We ran r2SCAN on Ir (Fm-3m) (in compression along [100], other stresses relaxed) and found that its min. phonon freq. (8% compressive strain, small-supercell q-points, excl. Γ acoustic modes, imaginary if < 0) is 1.63 THz.
When a Cl atom (in Cl3Hf; bonded to Hf, and to Ge of the surface) of the adsorbed product of the step HfCl4 → HfCl3* + Cl* on Ge(100)-p(2×2) (clean, buckled dimers) (coverage 0.78 × 10¹⁴ cm⁻²) is calculated with PBEsol ΔSCF on r²SCAN+rVV10 geometries (remark: not checked against measurements; the product may have lower forms), the Cl 2p3/2 binding energy shift relative to Cl bonded to Hf in gas-phase HfCl₄ is -2.03 eV.
When an isolated neutral Na–P atom pair (lowest-energy electronic solution found, vs. two non-interacting atoms) is calculated with scalar-relativistic LDA (remark: not checked against measurements), the energy relative to the separated atoms at R = 2.4 Å is -1.580 eV.
We ran PBE0-D3(BJ)//ωB97X-D3(BJ) on the gas-phase reaction NH3 + Si(OCH3)(OSiH3)3 → CH3OH + Si(NH2)(OSiH3)3 (second reactant: a molecular model of a methoxy group; surface modeled: silica) (remark: not checked against measurements) and found that its Δ‡H at 298 K (singlet PES, referenced to separated reactants) is 117.5 kJ/mol.
When La,Gd-codoped m-HfO₂ (P21/c), 3.12% La and 3.12% Gd per cation site, compensating V_O on 1.56% of O sites (0 GPa, Hf₃₀LaGdO₆₃ quasirandom supercell, single configuration) is calculated with r²SCAN+rVV10 (remark: not checked against measurements), the energy relative to the polar orthorhombic Pca2_1 phase is -23.0 meV per formula unit.
We ran r²SCAN+rVV10 on a C atom (in C5HF6O2; bonded to H and 2 C) of reacted hexafluoroacetylacetone (enol) (split into C5HF6O2 (on Mo) and H (on O)) on Mo(110)-(2×1) with 0.5 ML of O in threefold hollow sites (coverage 0.89 × 10¹⁴ cm⁻²) (remark: other products may be lower) and found that its d_C-H is 1.08 Å, its d(C–C) is 1.38 Å and its height above the topmost non-hydrogen atom of the adsorbate-free surface is 2.4 Å.
When NbRh (P2/m) (at the r2SCAN equilibrium geometry, lattice constants ordered b < a < c) is calculated with LAK (remark: the lattice has imaginary phonons at 295 K in one or more functionals), the ⟨v_F⟩ is 4.75 ×10⁵ m/s.
We ran r²SCAN + defect scattering theory on interstitial Hf in HfSi2 (Cmcm) (remark: not checked against measurements; less reliable, as a host atom has left its site; another form may be the real one) and found that its orientationally averaged specific residual resistivity (dilute limit) is 74.2 μΩ cm per at.%, its a-axis residual resistivity per atomic percent in the dilute limit is 49.2 μΩ cm per at.%, its b-axis residual resistivity per atomic percent in the dilute limit is 131 μΩ cm per at.% and its c-axis residual resistivity per atomic percent in the dilute limit is 42.5 μΩ cm per at.%.